Task: estimate the ωB97M-V//r2SCAN+rVV10 result for 3-hexyne adsorbed on β-Si3N4(0001) with 6.0 F and 6.0 NH per nm² (molecular adsorption, coverage 0.67 nm⁻²) (remark: not checked against measurements).
Answer: adsorption energy (negative if bound) -0.58 eV

Q: What does B3LYP-D4/C-PCM give for the first transition state in the aqueous oxidation of the Si-Si bond of SiHF-Si on an edge of a ten-atom cage cut from silicon and capped with H, as on a (100) face (a cluster model of silicon) by H2O2 (3 further explicit waters, etchant at 1 mol/L, multistep oxidation; at this point: Si-O forms and H transfer)?
A: The silicon–silicon separation along the bond to the leaving group is 2.365 Å, the magnitude of the imaginary frequency ν‡ is 353 cm⁻¹, the length of the partially formed Si-O bond is 2.010 Å and the ∠(forming bond, bond to LG) is 86 degrees.

Task: estimate the r2SCAN+rVV10 result for a free-standing (010) slab of polar orthorhombic (Pca21) HfO2 with 6 cation layers (polar c axis, coverage of 1 HCl per 26 Å² on each face) (remark: not checked against measurements).
Answer: ECN of cation layer 1 from each surface, averaged over the two sides 6.0, ECN of cation layer 2 from each surface, averaged over the two sides 6.8 and ECN of cation layer 3 from each surface, averaged over the two sides 6.9

Task: estimate the r2SCAN+rVV10 result for magnesium- and hafnium-codoped wurtzite AlN, with 8.33% and 8.33% of cation sites occupied, respectively ((0001) film, biaxial strain ε = -3%, one quasi-random cation arrangement in an Al40Mg4Hf4N48 cell) (remark: not checked against measurements).
Answer: low-frequency dielectric constant for E ⊥ c, clamped cell 8.01 and ε33^S (static) 9.95

Task: estimate the HSE06 hybrid DFT result for interstitial N in wurtzite ZnO (space group P63mc) (charge +2, spin 1/2, about Cs symmetry, nucleus: Zn with 4 O at 1.93 to 2.15 Å, 2.88 Å from the atom with the most spin, mean of 2 alike) (remark: this charge is never the stable one; the isotropic part lacks core polarization).
Answer: a_iso(⁶⁷Zn) 6.68 MHz and axial hyperfine parameter b(⁶⁷Zn) (where A∥ = a + 2b) 1.00 MHz

Q: What does r2SCAN+rVV10 give for the etch step (*O)3SiF + Cl(g) → (*O)2SiClF + *O• (Cl• breaking the Si-O back bond, from the Si side) on fluorine-covered α-cristobalite SiO2(101) at 4.9 F atoms/nm² (lateral cell size: 1.63 nm²)?
A: The final-state length of the newly formed Si–Cl bond is 2.02 Å.

Q: What does HSE06 on r2SCAN geometries give for an O atom (bonded to 5 Zn; 3.81 Å from the defect) at an O vacancy (charge +2; the missing O was bonded to 1 Ga and 2 Zn; nearest metals Zn at 2.0 Å, Ga at 2.0 Å, Zn at 2.5 Å, Zn at 3.2 Å and Ga at 3.2 Å) in amorphous Ga-Zn mixed oxide with a molar Ga-to-Zn ratio of 1:5 (remark: such values missed their lab check; a learned potential made the glass)?
A: The ¹⁷O NMR quadrupolar coupling parameter C_Q is -1.05 MHz.

Q: What does PBE0-D3(BJ) give for the gas-phase reaction NbF4(SH) → NbF4 + SH?
A: The reactant Nb-S distance to the leaving group is 2.364 Å, the cumulative Wiberg-Mayer bond order of the leaving ligand to the remaining fragment is 1.11, the relaxed stretching force constant of the bond being broken is 225 N/m, the total Bader charge of the departing ligand in the reactant complex is -0.36 e and the electronic bond dissociation energy without fragment relaxation is 327 kJ mol⁻¹.

Task: estimate the HSE06 hybrid DFT result for interstitial Cu in alpha-Al2O3 (space group R-3c) (charge 0, spin 1/2, about C1 symmetry, nucleus: O with 4 Al at 1.85 to 2.02 Å, 1.85 Å from the atom with the most spin) (remark: this charge is never the stable one).
Answer: ¹⁷O principal hyperfine coupling constant (smallest in magnitude) -26.6 MHz, ¹⁷O A-tensor eigenvalue of intermediate magnitude -26.7 MHz, principal component of A(¹⁷O) with the largest absolute value -32.9 MHz and core spin-polarisation contribution to A_iso(¹⁷O) 0.91 MHz

Q: What does r2SCAN molecular dynamics give for the recoil ejection of SiCl from the surface of Si(111), with one H on each top Si atom, then modified (H replaced by Cl: 5.2 per nm²) (kick along the outward normal to the group SiCl as a whole, which has 3 Si-Si bonds to the surface and whose Si lies 2.07 Å below the highest atom, 1.15 nm² cell at 0 K, one trajectory after a recoil of 8.998 eV)?
A: The net potential-energy increase ΔEp after 129.84 fs is 7.05 eV.

Q: What does ωB97M-V//ωB97X-D3(BJ) give for the gas-phase dissociative ionization e⁻ + InMeF2 → InF2⁺ + CH3 + 2 e⁻ (remark: not checked against measurements)?
A: The thermochemical threshold at 0 K is 11.74 eV.

Q: What does HISS give for an N vacancy near the interface of SiO2 on GaN(1-100) (0.5 Å into the GaN from interface 1, total charge +2, reaction: H in the N vacancy → the vacancy + H on a nearby anion) (remark: one path at one site in one model; not checked against measurements)?
A: The barrier for the forward reaction is 2.62 eV, the barrier height for the reverse reaction is 3.27 eV and the ΔE_rxn is -0.65 eV.